First-principles data

Within r2SCAN+rVV10, BaSn3S4 [Pm] is found to have a volume of 26.4 Å³ per atom. orthorhombic Ba₂CoF₆ [#64] was studied in r2SCAN+U, where its nearest neighbours (Co–F) equals 2.03 Å and its nearest neighbours (Ba–F) equals 2.66 Å. tetragonal Sr₂LaRh₄Sb₃ [#115] was studied in DFT (r2SCAN), where its net spin moment (with spin-orbit coupling) equals 0.59 μB per formula unit. Within DFT (r2SCAN), orthorhombic LaAu₃Al₂ [#65] is found to have a quadrupole coupling size (Al) of 2.89 MHz and a highest NQR line (Al) of 0.836 MHz. monoclinic CoRh₂Pt₈ [#12] was studied in DFT (r2SCAN), where its mean Bader charge (Co) equals 0.78 e, its mean Bader charge (Rh) equals 0.24 e and its mean Bader charge (Pt) equals -0.16 e. La3NSe3 [C2/m] was studied in r2SCAN+rVV10 shifted to the HSE06 gap, where its refractive index at long wavelengths equals 2.58, its electronic permittivity equals 6.67, its refractive index at 589 nm equals 2.80, its birefringence at long wavelengths equals 0.080, its birefringence at 589 nm equals 0.105 and its onset of direct absorption at 1 per μm equals 2.52 eV. Within DFT (r2SCAN), orthorhombic TiVB [#63] is found to have a mean Bader charge (Ti) of 1.35 e, a mean Bader charge (V) of -0.11 e and a mean Bader charge (B) of -1.24 e. rhombohedral Ba₂Au₁₅In₂ [#166] was studied in DFT (r2SCAN), where its formation energy equals -0.33 eV per atom. Within DFT (r2SCAN), ZrCr6P4 [P-6m2] is found to have a magnetisation of 0.057 T and a spin polarisation at Fermi level of -13 %. Within DFT (r2SCAN), cubic Ba₂YRhO₆ [#225] is found to have a volume of 14.5 Å³ per atom. Within r2SCAN+rVV10, orthorhombic GaCrTe₃ [#62] is found to have an energy above hull of 0.0 meV/atom, a cohesive energy of 3.28 eV/atom, a density of 5.67 g/cm³ and a formation energy with spin-orbit coupling of -0.412 eV/atom. Within DFT (r2SCAN), CoPdRhS4 [Imma] is found to have a states at the Fermi level of 0.50 per eV per atom.